trigonal InGa$_{3}$N$_{3}$As in P3m1 (+2.4% [0001] uniaxial strain) was studied in PBEsol, where its volume equals 15.0 Å³ per atom.
Within GFN1-xTB (tight binding), trigonal NbWMo$_{2}$Se$_{8}$ in P3m1 ((0001)-plane biaxial strain: -3%) is found to have a volume of 18.1 Å³ per atom.